interstitial C at the asymmetric 35.4° grain boundary (1 -4 1)/(-11 -4 5) (Σ27) in fcc Rh (site ranked 2 of 129 from the most stable by a learned potential, 1.09 solute atoms per nm²) was studied in DFT-r2SCAN (remark: not checked against measurements), where its segregation energy, E_seg = E(segregated) − E(most stable site in bulk Rh) equals -0.98 eV.
the gas-phase reaction Ge(OiPr)4 + H2S → Ge(OiPr)3(SH) + iPrOH was studied in PBE0-D3(BJ) (remark: not checked against measurements), where its ΔrH(298 K) equals -8.4 kJ/mol and its entropy change of the reaction at 298 K and 1 bar equals 46 J/(mol K).